Simulation summary

## tetragonal Ga₄V₂Sc in I4/mmm, no. 139, (101) surface plane, film 4.0 angstroms in thickness
hybrid DFT (HSE06) results
theoretical energy band gap: 0.0 eV

## monoclinic V₂NiS₄ in C2/m, no. 12, (001) surface plane, film 10.4 angstroms in thickness
AM05 results
work function: 5.1 eV

## monoclinic Al₄CrMn₃B₄ in Cm, no. 8
DFT (r2SCAN) results
DOS near E_F (about ±0.4 eV): 0.464 states/eV per atom

## monoclinic CuTlPSe₃ in P2₁/c, no. 14, In_{Tl} defect, sublattice concentration 1/8
DFT (r2SCAN) results
substitution energy E_sub: 0.4 eV

## Cs3Bi2Cl9 in P321, (0001) surface, 9.4 Å film
DFT (r2SCAN) results
ionization potential (IP): 6.6 eV

## orthorhombic Pb₅S₂SeTe₂ in Imm2, no. 44, (010) surface plane, film 6.2 angstroms in thickness
hybrid DFT (HSE06) results
electron affinity (EA): 2.9 eV

## TiNbWAl in F-43m, neutral W-on-Nb antisite, 32-atom cell
DFT (r2SCAN) results
mean outward displacement of first-shell atoms from the defect site: -0.043 Å
maximum atomic displacement in the host lattice: 0.049 Å

## trigonal WTiCrN₃ in P3m1, no. 156
PBEsol+DMFT results
maximum dynamically screened moment of a d shell in the paramagnetic state: 0.840 μ_B
largest instantaneous d-shell magnetic moment: 2.086 μ_B